Calculated properties

## non-crystalline Ga-Zn oxide of metal composition Ga:Zn = 5:1, O atom (neighbours Ga at 1.87 Å (which has 4 O), Ga at 1.88 Å (4 O), Zn at 1.93 Å (4 O); 2.53 Å from the defect) at an O vacancy (charge 0; the missing O was bonded to 2 Ga and 1 Zn; nearest metals Ga at 1.6 Å, Ga at 1.6 Å, Zn at 2.3 Å, Ga at 2.9 Å and Ga at 3.2 Å), 1 eV smearing, energy calibration from the experimental ZnO peak position
LAK with a full core hole on r2SCAN geometries results
remark: not checked against measurements; a learned potential made the glass
peak cross-section of the O K-edge absorption (1st of 3 peaks): 1.20 Mb
peak cross-section of the O K-edge absorption (2nd of 3 peaks): 0.92 Mb
peak cross-section of the O K-edge absorption (3rd of 3 peaks): 0.39 Mb

## amorphous In-Ga-Zn-O (In:Ga:Zn = 1:2:1), O atom (bonded to 3 Ga; 3.87 Å from the defect) at an O vacancy (charge 0; the missing O was bonded to 1 In, 1 Ga and 1 Zn; nearest metals Ga at 1.7 Å, In at 1.8 Å, Zn at 1.9 Å, Ga at 3.7 Å and In at 4.0 Å)
LAK on r2SCAN geometries results
remark: such values missed their lab check; a learned potential made the glass
quadrupole coupling C_Q of ¹⁷O: 4.55 MHz

## monoclinic P21/c ZrO2 with 12.5% cation-site La doping and 3.12% of O sites vacant for charge compensation, +2% biaxial strain relative to the polar phase's (001) plane, lowest-energy orientation for this phase, one Zr28La4O62 SQS cell
HSE06 on r2SCAN+rVV10 geometries results
remark: not checked against measurements; the polar phase is strongly distorted
energy relative to the polar Pca21 film: -50.6 meV per formula unit

## near-interfacial V_O defect with one H atom added, a-HfO2 on a-SiO2, 2.0 Å from interface 1 on the amorphous HfO2 side
HSE06 results
remark: one site in one model; the defect moves or rebonds away from this site; a lower structure may be missing; not checked against measurements
binding energy (positive if bound) relative to interstitial H 3.8 Å into the amorphous HfO2 (Fermi level at mid-gap of amorphous HfO2): -0.84 eV

## PtCl2(CO)2 adsorbed on Si-terminated PtSi(011) (axes b < a < c) precovered with 3.8 N(CH3)2 per nm², supercell area of 1.58 nm²
rev-vdW-DF2 results
remark: this method missed its lab check on clean surfaces; an adsorbed state may be short-lived; it may split as it lands; a pose with a barely broken bond is lower; it binds differently on the clean surface
change in adsorption energy from the clean surface (positive if weaker): 0.89 eV

## bare monoclinic ZrO2(-111), one impact of a neutral 25 eV Ar atom, incident along the normal, on a line that passes 0.79 Å from O 1.2 Å below the top and 1.61 Å from Zr 1.2 Å below the top, slab at 0 K, at the moment of the greatest force on the projectile
PBEsol on r2SCAN geometries results
remark: not checked against measurements; one trajectory, not a mean
potential energy (relative to the slab at rest and the projectile far away): 11.10 eV

## amorphous In-Ga-Zn-O (In:Ga:Zn = 2:3:1), In atom (neighbours O at 2.09, 2.11, 2.13, 2.21 and 2.32 Å; nearest metal In at 2.99 Å; 1.93 Å from the defect) at an O vacancy with one H 3.3 Å away (charge 0; as H on metal; the missing O was bonded to 2 In, 1 Ga and 1 Zn; the metals nearest to the vacant site are In at 1.9 Å, In at 2.0 Å, In at 2.6 Å, In at 2.8 Å and Ga at 3.4 Å)
r2SCAN results
remark: not checked against measurements; a learned potential made the glass; this method's Ga and In couplings were 30 to 70% too small in two measured radicals; the isotropic part lacks core polarization; this form is never the stable one in HSE06
isotropic ¹¹⁵In hyperfine coupling: 817 MHz
principal ¹¹⁵In hyperfine value (smallest in size): 771 MHz
principal ¹¹⁵In hyperfine value (middle in size): 773 MHz
principal ¹¹⁵In hyperfine value (largest in size): 907 MHz

## cubic boron arsenide, titanium interstitial, q = +1, spin state 2S = 3
PBEsol results
distance from Ti to B (the 4 nearest B): 2.15 Å
stretching force constant between Ti and B (the 4 nearest B): 7.2 eV/Å²
distance from Ti to As (the 6 nearest As): 2.53 Å
stretching force constant between Ti and As (the 6 nearest As): 7.3 eV/Å²